Calculated properties

formula & symmetry & method & remark & total magnetic moment per atom [μB per atom] \\
\hline
tetragonal CaTm$_{4}$Pd$_{2}$Pb & I4/mcm, tetragonal & r2SCAN & 4f moments left out & 0.0 \\
rhombohedral PtSc$_{3}$TeI$_{2}$ & R3m, rhombohedral & r²SCAN+rVV10 & - & 0.0 \\